## gaseous Cr(CO)4(NCMe), name: (acetonitrile)tetracarbonylchromium
binary-encounter-Bethe (BEB) theory on G0W0 levels//ωB97X-D3(BJ) results
remark: not checked against measurements
ionization rate constant K$_{iz}$ for Maxwellian electrons at T$_{e}$ = 2 eV: 1.3e-15 m³/s
ionization rate constant K$_{iz}$ for Maxwellian electrons at T$_{e}$ = 3 eV: 6.5e-15 m³/s
ionization rate constant K$_{iz}$ for Maxwellian electrons at T$_{e}$ = 5 eV: 3.3e-14 m³/s
ionization rate constant K$_{iz}$ for Maxwellian electrons at T$_{e}$ = 10 eV: 1.6e-13 m³/s

## gaseous Se2, name: diselenium
binary-encounter-Bethe (BEB) theory on G0W0 levels//ωB97X-D3(BJ) results
remark: not checked against measurements
ionization rate constant K$_{iz}$ for Maxwellian electrons at T$_{e}$ = 2 eV: 5.2e-16 m³/s
ionization rate constant K$_{iz}$ for Maxwellian electrons at T$_{e}$ = 3 eV: 3.5e-15 m³/s
ionization rate constant K$_{iz}$ for Maxwellian electrons at T$_{e}$ = 5 eV: 1.9e-14 m³/s
ionization rate constant K$_{iz}$ for Maxwellian electrons at T$_{e}$ = 10 eV: 8.1e-14 m³/s